First-principles data

LiV<sub>2</sub>F<sub>10</sub>·2H<sub>2</sub>O (No. 1) by r²SCAN+U+rVV10 -> n(V 3d) per atom summed over filled states 2.6, VBM-referenced center of mass of the occupied V 3d partial DOS -5.54 eV, n(O 2p) per atom summed over filled states 5.0, VBM-referenced center of mass of the occupied O 2p partial DOS -5.25 eV, n(H 1s) per atom summed over filled states 0.3, VBM-referenced center of mass of the occupied H 1s partial DOS -8.22 eV